Task: estimate the r2SCAN+rVV10 result for the YGa$_{2}$ (0001)/CuBS$_{2}$ (103) interface.
Answer: shortest film–substrate distance 2.42 angstrom and interface dipole barrier -1.25 eV

Q: What does r2SCAN+rVV10 give for the CrB$_{4}$ (101)/PrScO$_{3}$ (101) interface?
A: The shortest film–substrate distance is 1.46 angstrom and the interface dipole barrier is 2.81 eV.

Task: estimate the r2SCAN+rVV10 result for the Mo$_{3}$Ga (100)/BaHCl (001) interface.
Answer: shortest film–substrate distance 2.61 angstrom and interface dipole barrier 1.22 eV

Task: estimate the r2SCAN+rVV10 result for the Th (111)/Gd$_{2}$O$_{3}$ (110) interface.
Answer: shortest film–substrate distance 2.26 angstrom and interface dipole barrier 2.72 eV

Q: What does r2SCAN+rVV10 give for the La$_{2}$BiO$_{2}$ (101)/LaOF (101) interface?
A: The shortest film–substrate distance is 2.40 angstrom and the interface dipole barrier is -0.27 eV.

Q: What does r2SCAN+rVV10 give for the Nb$_{2}$B$_{3}$ (010)/KO (010) interface?
A: The shortest film–substrate distance is 1.99 angstrom and the interface dipole barrier is 1.37 eV.

Task: estimate the r2SCAN+rVV10 result for the NiSi$_{2}$ (111)/cubic C (111) interface.
Answer: shortest film–substrate distance 1.93 angstrom

Q: What does r2SCAN+rVV10 give for the Ti$_{3}$AlC$_{2}$ (0001)/RbMnF$_{3}$ (111) interface?
A: The shortest film–substrate distance is 2.14 angstrom and the interface dipole barrier is 0.46 eV.

Q: What does r2SCAN+rVV10 give for the Ti$_{5}$Se$_{4}$ (100)/ferroelectric orthorhombic ZrO$_{2}$ (100) interface?
A: The shortest film–substrate distance is 1.88 angstrom and the interface dipole barrier is -0.59 eV.

Q: What does r2SCAN+rVV10 give for P-6m2 TaN(10-10) on R-3 Zn2SiO4(11-20)?
A: The shortest film–substrate distance is 2.01 angstrom and the interface dipole barrier is 0.01 eV.

Task: estimate the r2SCAN+rVV10 result for the HfMo$_{2}$ (100)/CuSbS$_{2}$ (100) interface.
Answer: shortest film–substrate distance 2.34 angstrom and interface dipole barrier -0.93 eV

Task: estimate the r2SCAN+rVV10 result for the LaS (100)/LaYO$_{3}$ (100) interface.
Answer: shortest film–substrate distance 2.36 angstrom and interface dipole barrier 0.09 eV